First-principles data

Q: What does optPBE-vdW give for a neutral Ba vacancy in BaPd3Ga2 [P6/mmm] (36-atom cell)?
A: The N(E) within ~0.4 eV of E_F is 0.318 states/eV per atom.